First-principles data

With DFT-PBE, we obtain for a sheet of GeC (germanium carbide) a valence band maximum below the vacuum level of 4.83 eV.

Calculations on a sheet of BiSnSbTe4 (two stacked monolayers, same orientation, tellurium above deeper-lying tellurium) with r²SCAN+rVV10 (remark: doubtful) yield a valence band maximum below the vacuum level of 5.09 eV.

With HSE03, we obtain for a sheet of PbI2 (lead iodide) (two stacked monolayers, same orientation, iodine above deeper-lying iodine) a valence band maximum below the vacuum level of 6.67 eV.

Calculations on a sheet of InGaSSe (two layers, parallel, S over Se) with PBE+D3(BJ) (remark: doubtful) yield a valence band maximum below the vacuum level of 5.33 eV.

With optB88-vdW, we obtain for a sheet of WS2 (tungsten disulfide) (bilayer, one layer rotated by 180°, S directly above W) a valence band maximum below the vacuum level of 5.53 eV.

Calculations on a sheet of CuI (copper(I) iodide) with PBEsol+D3(BJ)+SOC yield a valence band maximum below the vacuum level of 4.44 eV.

Calculations on a sheet of PtSe2 (platinum diselenide) (bilayer, one layer rotated by 180°, Se over deeper-lying Se) with DFT (LDA) (remark: doubtful) yield a valence band maximum below the vacuum level of 5.11 eV.

Calculations on a sheet of SnSb2Se2Te2 with PBEsol+D3(BJ) (remark: doubtful) yield a valence band maximum below the vacuum level of 4.29 eV.

Calculations on a sheet of BiSbTe3 (two layers, turned 180°, Te over a deeper Te) with DFT (LDA) yield a valence band maximum below the vacuum level of 5.06 eV.

With HSE06@PBE, we obtain for a sheet of MoSe2 (molybdenum diselenide) (double layer, 180° relative rotation, Se facing a hollow of the other layer) a valence band maximum below the vacuum level of 5.33 eV.

With PBEsol+D3, we obtain for a sheet of InTe (indium monotelluride) (2L, θ = 180°, Te atop Te) a valence band maximum below the vacuum level of 5.19 eV.

Calculations on a sheet of Bi2Te3 (bismuth telluride) (bilayer, one layer rotated by 180°, Te over deeper-lying Te) with rSCAN (remark: doubtful) yield a valence band maximum below the vacuum level of 5.14 eV.